Computed values

orthorhombic Ag2ErTbSe4 [Cmm2], Ag antisite on the Tb site, in the growth environment that most promotes this defect by r2SCAN with HSE06 band edges -> formation energy with Fermi level in mid gap -0.19 eV
BaO8P2V [C2/m, No. 12], (100) face, terminated by O over O, from the bulk band edges by hybrid DFT (HSE06) -> ionization energy 8.85 eV